crystal	system	method	remark	result
gas-phase reaction Ru(acac)3 + HF → RuF(acac)2 + Hacac	acac: acetylacetonato	r2SCAN-D4//PBE0-D3(BJ)	not checked against measurements; the saddle lies below the separated products; the barrier from the reactants' complex may be much higher	single-step enthalpy of the transition state relative to separated reactants at 298 K 70.9 kJ/mol
gas-phase protolysis Rh(EtCp)(CO)2 + HI → RhI(CO)2 + EtCpH	EtCpH: 1-ethylcyclopentadiene	r2SCAN-D4//ωB97X-D3(BJ)	the same calculation in ωB97M-V missed its lab check on activation energies; the saddle lies below the separated products	ΔH‡(298 K) relative to separated reactants on the singlet surface 51.7 kJ/mol
gas-phase reaction SnMe3(NHEt) → SnMe3(NH2) + C2H4	-	PBE0-D3(BJ)	not checked against measurements	enthalpy of activation at 298 K (one step) 246.7 kJ/mol; one-step activation entropy at 298 K and 1 bar 0 J/(mol K)
the gas-phase abstraction Ru(chd)(CO)3 + CH3 → Ru(cyclo[CH2CHCHCHCHCH])(CO)3 + CH4	chd: 1,3-cyclohexadiene	PW6B95-D3(BJ)//ωB97X-D3(BJ)	the same calculation in ωB97M-V missed its lab check on activation energies	298 K activation enthalpy for the doublet channel measured from the separated-reactant asymptote 22.3 kJ/mol
the gas-phase protolysis TiBr4 + H2O2 → Ti(OOH)Br3 + HBr	-	r2SCAN-D4//ωB97X-D3(BJ)	the same calculation in ωB97M-V missed its lab check on activation energies	ΔH‡(298 K) relative to separated reactants on the singlet surface -2.9 kJ/mol
the gas-phase oxygen transfer Ir(acac) + N2O → IrO(acac) + N2	acac: acetylacetonate	r2SCAN-D4//ωB97X-D3(BJ)	the same calculation in ωB97M-V missed its lab check on activation energies; strong spin-orbit coupling is left out	298 K activation enthalpy for the triplet channel measured from the separated-reactant asymptote -23.4 kJ/mol
gas-phase reaction Si2H6 → SiH3SiH + H2	-	r2SCAN-D4//PBE0-D3(BJ)	the same calculation in ωB97M-V missed its lab check on main-group barriers; the saddle lies below the separated products	activation enthalpy at 298 K (one step) 198.3 kJ/mol
gas-phase reaction SiMe(OMe)3 + H2O → Si(OH)(OMe)3 + CH4	-	ωB97M(2)//PBE0-D3(BJ)	not checked against measurements; the barrier from the reactants' complex may be much higher	single-step enthalpy of the transition state relative to separated reactants at 298 K 171.0 kJ/mol
formation of CH3SiH2Si(CH3)2CH3 from Si(CH3)4 and SiH2 via gas-phase insertion	-	r2SCAN-D4//ωB97X-D3(BJ)	the same calculation in ωB97M-V missed its lab check on activation energies	ΔH‡(298 K) relative to separated reactants on the singlet surface 13.3 kJ/mol
gas-phase conversion of TiF4 to Ti(HCOO)F3 via protonolysis by HCOOH with release of HF	-	r2SCAN-D4//ωB97X-D3(BJ)	the same calculation in ωB97M-V missed its lab check on activation energies; the saddle lies below the separated products	ΔH‡(298 K) relative to separated reactants on the singlet surface 19.1 kJ/mol
the gas-phase reaction SiMeCl3 + H2O → SiCl3(OH) + CH4	-	ωB97M(2)//PBE0-D3(BJ)	not checked against measurements; the barrier from the reactants' complex may be much higher	single-step enthalpy of the transition state relative to separated reactants at 298 K 193.5 kJ/mol
gas-phase reaction Be(NEt2)2 → BeH(NEt2) + EtN=CHMe	-	PBE0-D3(BJ)	not checked against measurements; the saddle lies below the separated products	enthalpy of activation at 298 K (one step) 159.2 kJ/mol; one-step activation entropy at 298 K and 1 bar -15 J/(mol K)
the gas-phase oxidative addition Ni(PF3)3 + HCl → NiHCl(PF3)3	-	ωB97M-V//ωB97X-D3(BJ)	this method missed its lab check on activation energies	ΔH‡(298 K) relative to separated reactants on the singlet surface 9.7 kJ/mol
gas-phase reaction GaEt3 + HF → GaEt2F + C2H6	-	r2SCAN-D4//PBE0-D3(BJ)	not checked against measurements; the barrier from the reactants' complex may be much higher	single-step enthalpy of the transition state relative to separated reactants at 298 K -9.0 kJ/mol
gas-phase reaction CoCp(CO) + Si(NH2)4 → CoH(NHSi(NH2)3)Cp(CO)	second reactant: a molecular model of an amino group; surface modeled: silicon nitride	PBE0-D3(BJ)//ωB97X-D3(BJ)	not checked against measurements	ΔH‡(298 K) relative to separated reactants on the singlet surface 95.8 kJ/mol
conversion of CuCl(g) and CH3(g) into Cu(g) and CH3Cl(g) via abstraction	-	ωB97M-V//ωB97X-D3(BJ)	this method missed its lab check on activation energies	298 K activation enthalpy for the doublet channel measured from the separated-reactant asymptote 57.1 kJ/mol
gas-phase reaction Mg(iPr-amd)2 + NH3 → Mg(NH2)(iPr-amd) + HiPr-amd	iPr-amd: N,N'-diisopropylacetamidinato	PBE0-D3(BJ)	not checked against measurements; the saddle lies below the separated products; the reactants first form a complex; the barrier from the reactants' complex may be much higher	single-step enthalpy of the transition state relative to separated reactants at 298 K -20.4 kJ/mol; entropy of activation at 298 K and 1 bar (elementary step, from separated reactants) -169 J/(mol K)
the gas-phase reaction Co(EtCp)2 → Co(EtCp)(CH3) + cyclo[C(CH2)CHCHCHCH]	-	r2SCAN-D4//PBE0-D3(BJ)	the same calculation in ωB97M-V missed its lab check on main-group barriers; the saddle lies below the separated products; a ground state's spin is unsure; a bond opens before this saddle, over an unknown barrier; the products need a change of spin	activation enthalpy at 298 K (one step) 241.9 kJ/mol
the gas-phase reaction Al(CH3CH(CH2)CH3)2F → Al(CH3CH(CH2)CH3)(CH3)F + CH3CHCH2	-	RPBE//PBE0-D3(BJ)	the same calculation in ωB97M-V missed its lab check on main-group barriers	activation enthalpy at 298 K (one step) 133.6 kJ/mol
metathesis reaction Zn(CH3)2 + Si2H6 → ZnH(CH3) + CH3SiH2SiH3 in the gas phase	-	ωB97M-V//ωB97X-D3(BJ)	not checked against measurements	ΔH‡(298 K) relative to separated reactants on the singlet surface 141.3 kJ/mol
the gas-phase reaction Hf(NHMe)4 → HfH(NHMe)3 + HN=CH2	-	PBE0-D3(BJ)	not checked against measurements; the saddle lies below the separated products	enthalpy of activation at 298 K (one step) 176.4 kJ/mol; one-step activation entropy at 298 K and 1 bar -26 J/(mol K)
the gas-phase reaction P(OMe)3 → PH(OMe)2 + HCHO	-	PBE0-D3(BJ)	not checked against measurements	enthalpy of activation at 298 K (one step) 256.1 kJ/mol; one-step activation entropy at 298 K and 1 bar -17 J/(mol K)
the gas-phase reaction Si(CH3)3(OC(CH3)(CHC(CH3)(O))) → Hacac + Si(CH2)(CH3)2	Hacac: acetylacetone (enol)	ωB97M(2)//PBE0-D3(BJ)	the same calculation in ωB97M-V missed its lab check on main-group barriers	activation enthalpy at 298 K (one step) 300.6 kJ/mol
gas-phase reaction CH3CH2SH + Si(CH3)(OSiH3)3 → CH4 + Si(OSiH3)3(SCH2CH3)	second reactant: a molecular model of a methyl; surface modeled: a low-k organosilicate	PBE0-D3(BJ)//ωB97X-D3(BJ)	not checked against measurements	ΔH‡(298 K) relative to separated reactants on the singlet surface 204.2 kJ/mol
metathesis reaction HfI4 + Si2H6 → HfHI3 + SiH3SiH2I in the gas phase	-	PW6B95-D3(BJ)//ωB97X-D3(BJ)	not checked against measurements; the saddle lies below the separated products	ΔH‡(298 K) relative to separated reactants on the singlet surface 77.3 kJ/mol
gas-phase reaction WCl5 + HOSiH2OSiH2OH → W(OSiH2OSiH2OH)Cl4 + HCl	second reactant: a molecular model of a pair of neighbouring silanols; surface modeled: silica	PBE0-D3(BJ)//ωB97X-D3(BJ)	not checked against measurements; a proton relay through the neighboring OH wasn't searched, and can be far lower; strong spin-orbit coupling is left out	298 K activation enthalpy for the doublet channel measured from the separated-reactant asymptote -23.7 kJ/mol
gas-phase reaction TiCl4 + SiH4 → TiHCl3 + SiH3Cl	-	ωB97M-V//PBE0-D3(BJ)	not checked against measurements	single-step enthalpy of the transition state relative to separated reactants at 298 K 126.6 kJ/mol; one-step Gibbs free energy barrier at 298 K and 1 bar relative to the separated reactants 161 kJ/mol; one-step Gibbs free energy barrier at 500 K and 1 bar relative to the separated reactants 186 kJ/mol; one-step Gibbs free energy barrier at 700 K and 1 bar relative to the separated reactants 211 kJ/mol
bimolecular gas-phase abstraction step CH3 + MoO2Cl2 → CH3Cl + MoO2Cl	-	PBE0-D3(BJ)//ωB97X-D3(BJ)	the same calculation in ωB97M-V missed its lab check on activation energies; the saddle lies below the separated products	298 K activation enthalpy for the doublet channel measured from the separated-reactant asymptote 43.5 kJ/mol
the gas-phase reaction Rh(EtCp)(CO)2 + H2 → RhH(CO)2 + EtCpH	-	CCSD(T)//PBE0-D3(BJ)	not checked against measurements; the saddle lies below the separated products; oxidative addition wasn't searched	single-step enthalpy of the transition state relative to separated reactants at 298 K 163.1 kJ/mol
gas-phase reaction Ga(NEtMe)3 → Ga(NHMe)(NEtMe)2 + C2H4	-	ωB97M-V//PBE0-D3(BJ)	not checked against measurements	enthalpy of activation at 298 K (one step) 269.6 kJ/mol; one-step Gibbs energy of the transition state relative to the reactants at 298 K and 1 bar 269 kJ/mol; one-step Gibbs energy of the transition state relative to the reactants at 500 K and 1 bar 270 kJ/mol; one-step Gibbs energy of the transition state relative to the reactants at 700 K and 1 bar 271 kJ/mol
gas-phase reaction HfCpCl3 + SiH(OSiH3)3 → Hf(Si(OSiH3)3)CpCl2 + HCl	second reactant: a molecular model of a hydride; surface modeled: silica	ωB97M-V//ωB97X-D3(BJ)	not checked against measurements; another of the model's groups binds in the highest saddle, which may lie too low	ΔH‡(298 K) relative to separated reactants on the singlet surface 202.4 kJ/mol
gas-phase reaction SbH3 + HF → SbH2F + H2	-	ωB97M-V//PBE0-D3(BJ)	not checked against measurements; the barrier from the reactants' complex may be much higher	single-step enthalpy of the transition state relative to separated reactants at 298 K 143.7 kJ/mol; one-step Gibbs free energy barrier at 298 K and 1 bar relative to the separated reactants 178 kJ/mol; one-step Gibbs free energy barrier at 500 K and 1 bar relative to the separated reactants 202 kJ/mol; one-step Gibbs free energy barrier at 700 K and 1 bar relative to the separated reactants 226 kJ/mol